Li4Dy3YS8 (R-3m) was studied in r²SCAN, where its formation energy equals -2.1 eV/atom.